{"compound": "Sc5GeTe4", "space_group": "I4/m, tetragonal", "system": "(110) surface plane, 12.9 Å film", "method": "r2SCAN meta-GGA", "surface energy [J/m²]": 0.54}
{"compound": "Y3PdCu2", "space_group": "P4/mmm", "system": "(110) surface, 9.7 Å film", "method": "WC", "remark": "doubtful: it includes the strain energy of another functional's geometry", "surface energy [J/m²]": 1.16}
{"compound": "Ti3MoCo2", "space_group": "P4/mmm, tetragonal", "system": "(101) surface plane, 11.4 Å film", "method": "HSE06 hybrid DFT", "remark": "doubtful: it includes the strain energy of another functional's geometry", "surface energy [J/m²]": 2.66}
{"compound": "SrPtZn", "space_group": "P6_3/mmc, hexagonal", "system": "(11-20) surface plane, 8.7 Å film", "method": "vdW-DF2", "remark": "doubtful: it includes the strain energy of another functional's geometry", "surface energy [J/m²]": 0.66}
{"compound": "Ga2AlBAs4", "space_group": "Cm, monoclinic", "system": "(010) surface plane, 3.8 Å film", "method": "HSE06 hybrid DFT", "surface energy [J/m²]": 0.51}
{"compound": "NbMoRuC", "space_group": "P-6m2", "system": "(11-20) surface, 7.5 Å film", "method": "rev-vdW-DF2", "remark": "doubtful: it includes the strain energy of another functional's geometry", "surface energy [J/m²]": 2.89}
{"compound": "TaRh2", "space_group": "Cmcm, orthorhombic", "system": "(001) surface plane, 5.8 Å film", "method": "HISS", "remark": "doubtful: it includes the strain energy of another functional's geometry", "surface energy [J/m²]": 2.80}
{"compound": "SrMgPd", "space_group": "Pnma, orthorhombic", "system": "(100) surface plane, 15.0 Å film", "method": "DFT-LDA", "remark": "doubtful: it includes the strain energy of another functional's geometry", "surface energy [J/m²]": 0.95}
{"compound": "SrAg5In", "space_group": "I-4m2", "system": "(100) surface, 7.2 Å film", "method": "r2SCAN meta-GGA", "surface energy [J/m²]": 0.83}
{"compound": "V2S3", "space_group": "R-3c, rhombohedral", "system": "(11-20) surface plane, 5.6 Å film", "method": "MACE-MPA-0 (machine-learned potential)", "surface energy [J/m²]": 0.66}
{"compound": "Ca3TaN3", "space_group": "Cmcm, orthorhombic", "system": "(001) surface plane, 7.6 Å film", "method": "N12", "remark": "doubtful: it includes the strain energy of another functional's geometry", "surface energy [J/m²]": 0.78}
{"compound": "RuNiGeSi", "space_group": "P21", "system": "(001) surface, 4.6 Å film", "method": "r2SCAN meta-GGA", "surface energy [J/m²]": 1.76}
{"compound": "K2NbCl6", "space_group": "P-3m1", "system": "(0001) surface, 11.3 Å film", "method": "r2SCAN meta-GGA", "surface energy [J/m²]": 0.06}
{"compound": "RbBaBr3", "space_group": "Pmmn", "system": "(100) surface, 12.2 Å film", "method": "HSE06 hybrid DFT", "surface energy [J/m²]": 0.20}
{"compound": "Ag7Al", "space_group": "I4/mmm, tetragonal", "system": "(100) surface plane, 6.1 Å film", "method": "HSE06 hybrid DFT", "remark": "doubtful: it includes the strain energy of another functional's geometry", "surface energy [J/m²]": 0.91}
{"compound": "Ti3TaRu4", "space_group": "P4/mmm, tetragonal", "system": "(110) surface plane, 6.5 Å film", "method": "DFT (PBEsol)", "surface energy [J/m²]": 2.75}
{"compound": "Ba3Pd2Ga2", "space_group": "Immm", "system": "(100) surface, 4.3 Å film", "method": "HSE06 hybrid DFT", "remark": "doubtful: it includes the strain energy of another functional's geometry", "surface energy [J/m²]": 0.53}
{"compound": "Y6AuSe5", "space_group": "C2/m, monoclinic", "system": "(010) surface plane, 6.1 Å film", "method": "DFT (PBEsol)", "surface energy [J/m²]": 1.07}
{"compound": "Ba2CuN2", "space_group": "I4/mmm, tetragonal", "system": "(100) surface plane, 6.0 Å film", "method": "HSE06 hybrid DFT", "remark": "doubtful: it includes the strain energy of another functional's geometry", "surface energy [J/m²]": 0.86}
{"compound": "IrRh2Ni2Al5", "space_group": "R3m, rhombohedral", "system": "(11-20) surface plane, 8.3 Å film", "method": "r2SCAN meta-GGA", "surface energy [J/m²]": 1.82}
{"compound": "LiFeAl2O6", "space_group": "C2/m, monoclinic", "system": "(010) surface plane, 8.4 Å film", "method": "PET-OMat-S+D3(BJ) (machine-learned potential)", "remark": "not the ground state", "surface energy [J/m²]": 1.64}
{"compound": "Ge3Si6C", "space_group": "R3m, rhombohedral", "system": "(11-20) surface plane, 7.5 Å film", "method": "optPBE-vdW", "remark": "doubtful: it includes the strain energy of another functional's geometry", "surface energy [J/m²]": 0.95}
{"compound": "La3In2Ga2", "space_group": "C2/m, monoclinic", "system": "(010) surface plane, 4.1 Å film", "method": "PET-OMat-S (machine-learned potential)", "surface energy [J/m²]": 0.85}
{"compound": "V3CoNi2", "space_group": "P4/mmm, tetragonal", "system": "(101) surface plane, 9.8 Å film", "method": "r2SCAN meta-GGA", "surface energy [J/m²]": 3.19}